Simulation summary

- marcasite lithium superoxide in Pnnm, #58: DFT (r2SCAN) net moment 0.00 μB/atom
- Bi3CuS5 in C2/m, holes: HSE06 with spin–orbit coupling highest power factor over relaxation time (with a coefficient of at least 100 microvolt per K, 300 K) 3.7 ×10¹⁰ W/(m K² s)
- GaInSr2S5 in Cmc2_1, #36: DFT (r2SCAN) elastic constant (C44) 25.4 GPa, elastic constant (C55) 36.0 GPa, elastic constant (C66) 31.5 GPa
- BaBe2B2O6 in Fddd, #70, at a temperature of 600 K: DFT (r2SCAN) lattice thermal conductivity within one 100 nm grain (a) 1.9 W/(m K), lattice thermal conductivity within one 100 nm grain (b) 1.9 W/(m K), lattice thermal conductivity within one 100 nm grain (c) 3.7 W/(m K)
- SrCoAsO5H in P2_12_12_1, #19: r²SCAN+U and HSE06 static permittivity 8.3
- ZnGeF6 (zinc hexafluorogermanate) in R-3, #148, at a temperature of 300 K: DFT (r2SCAN) cubic forces at classical thermal displacements percent of harmonic 16, four phonon percent of heat carrying phonons scattering 11, tunnelling percent of conductivity 6
- doubly ordered perovskite WNiYNaO6: r²SCAN+U and HSE06 strongest infrared line 375 cm-1, strongest infrared line's intensity 793 km/mol, total infrared intensity 9279 km/mol, highest polar longitudinal frequency 893 cm-1
- fredrikssonite (Mg2MnO5B): r²SCAN+U energy of formation -2.74 eV/atom
- GdOCl (gadolinium oxychloride) in P4/nmm, #129, at a temperature of 600 K: DFT (r2SCAN) median speed (heat carriers along the worst direction) 1.2 km/s, median lifetime (heat carriers along the worst direction) 2.7 ps
- TaHfLaO6 in P-31c, #163: DFT (r2SCAN) rms displacement at 298 K (O, c) 0.091 Å, rms displacement at 298 K (O, perpendicular to c) 0.087 Å
- CdCaGe in P-62m, #189: HSE06 with spin–orbit coupling undoped conductivity over relaxation time (300 K) 13 ×10¹⁸ per Ω m s, undoped conductivity over relaxation time (600 K) 15 ×10¹⁸ per Ω m s, undoped conductivity over relaxation time (900 K) 20 ×10¹⁸ per Ω m s
- apatite-type Sr10P6O24S, p-type carriers: HSE06 with spin–orbit coupling (remark: The holes are so heavy that they may hop rather than move in bands, which the calculation assumes) Seebeck coefficient at 300 K (doping 1e+18 per cm³) 727 μV/K, Seebeck coefficient at 300 K (doping 1e+19 per cm³) 528 μV/K, Seebeck coefficient at 300 K (doping 1e+20 per cm³) 330 μV/K, Seebeck coefficient at 300 K (doping 1e+21 per cm³) 128 μV/K
- DyAl3(BO3)4 (dysprosium aluminum borate) in R32, #155: DFT (r2SCAN) (remark: without LO-TO splitting) top optical phonon 1351 cm-1
- AlZnON in Pmc2_1, #26: DFT (r2SCAN) strongest Raman line 368 cm-1, strongest Raman line percent of area 23, strongest Raman line efficiency 31 ×10⁻⁹ per cm per sr, total Raman efficiency 130 ×10⁻⁹ per cm per sr, mean electronic permittivity 4.17
- HgCd3Te4 in P-4m2: DFT (r2SCAN) band edge's slope at 300 K (valence edge at a fixed lattice) 0.08 meV/K, band edge's zero point shift (valence edge at a fixed lattice) 17 meV, band edge's shift at 300 K (valence edge at a fixed lattice) 34 meV
- Zn2BO4H in P2_1, #4: DFT (r2SCAN) powder d 0.87 pm/V, largest d with pump and harmonic polarised alike 1.55 pm/V, Miller ratio 0.172 pm/V